DFT results

Formula, Case, Method, Remark, Conduction band minimum below the vacuum level [eV]
PbSe (lead selenide), "2D form, biaxial strain ε∥ = +1%", HSE06, -, 3.02
GeS, "2D form, keeping the GeSe lattice", HSE06@PBE, -, 3.33
MoSe2 (molybdenum selenide), 2D form, PBEsol, -, 3.77
PtSSe, sheet, PBEsol, doubtful, 4.80
BiSbSe2Te, sheet, LDA, -, 4.94
HfSe2 (hafnium selenide), "2D form, biaxial strain ε∥ = +2%", PBE+SOC, -, 4.89
MoSeTe, "2D form, biaxial strain ε∥ = +1.2%", HSE06@PBE, doubtful, 3.81
InSbTe3, "sheet, -1.5% biaxial strain in its plane", PBEsol+D3+SOC, doubtful, 4.47
CoIrCl6, "sheet, +1.5% biaxial strain in its plane", HSE03, -, 5.16
ordered ZrSe1.5Te0.5, 2D form, PBE, -, 5.35
ZrNCl, "2D form, uniaxial strain of +0.75% in the sheet plane, transverse to the shortest primitive vector", r2SCAN, -, 4.75
SnBi2Se2Te2, 2D form, HSE06, doubtful, 4.46